{"formula": "SrCa2Zn2In2", "sg": "R-3m", "xc": "r2SCAN", "plasma frequency ω_p [eV]": 2.57, "root-mean-square Fermi velocity [×10⁵ m/s]": 4.62, "ρλ [×10⁻¹⁶ Ω m²]": 36.3, "lowest Drude plasma frequency [eV]": 2.20, "ω_p,max [eV]": 2.74, "resistivity–mean free path product along the best axis [×10⁻¹⁶ Ω m²]": 31.7}
{"formula": "RbLuSe2", "sg": "P63/mmc", "xc": "r2SCAN+rVV10", "average Bader charge of Rb [e]": 0.78, "average Bader charge of Lu [e]": 1.93, "average Bader charge of Se [e]": -1.36}